Computed values

According to r²SCAN, tetragonal La<sub>2</sub>Cu<sub>3</sub>ZnSn<sub>4</sub> [No. 115] ((001)-plane biaxial strain: -0.75%) has a lattice strain Δd/d<sub>0</sub> of the (001) planes of 0.798 %. According to PBEsol, tetragonal GdCdAsO [No. 129] ((001)-plane biaxial strain: -0.8%) has a lattice strain Δd/d<sub>0</sub> of the (001) planes of 0.762 %.